{"formula": "cubic O₃Y₂", "case": "(N_O–Hᵢ) defect complex, charge -1, spin 1/2, about C1 symmetry, nucleus: Y with 6 O at 2.24 to 2.39 Å, 3.75 Å from the atom with the most spin", "xc": "HSE", "remark": "hardly checked against measurements for such a metal; this charge is never the stable one; the orbital term is left out, and may be large; the isotropic part lacks core polarization", "⁸⁹Y isotropic hyperfine coupling constant [MHz]": -27.1, "anisotropic ⁸⁹Y hyperfine parameter b (A∥ = a + 2b) [MHz]": -2.99}